Calculated properties

Q: What does r2SCAN+rVV10 give for formic acid (CH2O2) (No. 33)?
A: The volume is 9 Å³ per atom.

Task: estimate the DFT (r2SCAN) result for Ca3Zn2Ga2 (No. 57).
Answer: volume 23 Å³ per atom

Q: What does r2SCAN+rVV10 give for HAsO2 (Pna21)?
A: The volume is 12 Å³ per atom.

Task: estimate the r2SCAN+U result for CsBa2PuO6 (No. 14).
Answer: volume 20 Å³ per atom